Simulation summary

Within HSE06, a two-dimensional structure of Mg₂Fe₂Cl₂I₅Br (remark: doubtful: the run may have ended in a false, metastable or unconverged electronic or spin state) is found to have an electron affinity (EA) of 3.83 eV.
A two-dimensional structure of anhydrous lithium hydroxide (LiOH) [P4/nmm] (2L) was studied in HSE06@PBE, where its electron affinity (EA) equals 0.86 eV.
Within HSEsol, the (11-20) surface of Pb2SnS2Se [P3m1] (4.3 Å film) is found to have an electron affinity (EA) of 3.13 eV.
The (112̄0) facet of Hg₂Zn₃S₄Se [R3m] (slab thickness = 5.9 Å) was studied in PBEsol, where its electron affinity (EA) equals 4.19 eV.
The (112̄0) facet of rhombohedral lithium metaniobate [R3c] (slab thickness = 10.4 Å) was studied in HSE06@PBE, where its electron affinity (EA) equals 2.84 eV. When LiNbO3 (R3c) is measured, the electron affinity is 1.5 eV.
Within PBEsol, the (112̄0) facet of TaSiC₂ [R3m] (slab thickness = 6.4 Å) is found to have an electron affinity (EA) of 4.14 eV.
The (112̄0) facet of InGaAlP₃ [P3m1] (slab thickness = 7.9 Å) was studied in WC, where its electron affinity (EA) equals 4.19 eV.
The (0001) facet of 4H-germanium [P6₃/mmc] (6.7 Å thick hydrogen-passivated film) was studied in PBE, where its electron affinity (EA) equals 4.05 eV.
Within PBEsol, the (11-20) surface of Ga3As2Sb [P3m1] (8.2 Å film) is found to have an electron affinity (EA) of 4.03 eV.
The (100) facet of Mg₅Se₂Te₃ [C2/m] (slab thickness = 4.6 Å) was studied in PBE0@PBE, where its electron affinity (EA) equals 3.31 eV.
The (112̄0) facet of InGaP₂ [P3m1] (slab thickness = 8.1 Å) was studied in HSE06, where its electron affinity (EA) equals 3.45 eV.
Within WC, the (010) facet of SnGeO₄ [Cmmm] (slab thickness = 13.1 Å) is found to have an electron affinity (EA) of 6.54 eV.
Within PBE+rVV10L, a two-dimensional structure of In₅GaTe₅Se is found to have an electron affinity (EA) of 4.24 eV.
Within HSE06@PBE, a (110) film of CdO (about 14 Å thick) is found to have an electron affinity (EA) of 5.79 eV.
The (112̄0) facet of Al₂PAs [R3m] (slab thickness = 9.9 Å) was studied in revPBE+D3(BJ), where its electron affinity (EA) equals 4.43 eV.
A two-dimensional structure of Al₂SeS was studied in PBE (remark: doubtful), where its electron affinity (EA) equals 3.94 eV.